DFT results

DFT-r2SCAN gives the As_{B} defect in BN (boron nitride) in F-43m (q = +1, 1 unpaired spin) an As displacement from the ideal lattice site of 0.20 Å.
DFT-r2SCAN gives the As_{N} defect in beta-silicon nitride (N Wyckoff site 6h, neutral charge state, As displaced from the site on relaxation) an As displacement from the ideal lattice site of 0.91 Å.
DFT-r2SCAN predicts that the As_{Hf} defect in monoclinic hafnium oxide in P2_1/c (net charge -1 e) has an As displacement from the ideal lattice site of 0.37 Å.
DFT-r2SCAN gives the As_{Sn} defect in tetragonal rutile tin dioxide (net charge +1 e) an As displacement from the ideal lattice site of 0.00 Å.
DFT-r2SCAN gives the As_{O} defect in periclase (magnesium oxide) (charge state q = 0, spin S = 1/2) an As displacement from the ideal lattice site of 0.00 Å.